DFT results

Crystal; Space group; System; Functional; CBM effective mass [m0]
Li3Na5F8; I4/mmm; -; mBJ; 0.72
6R-PbI2; -; 2D sheet, 1 layer; PBE+D3(BJ); 0.27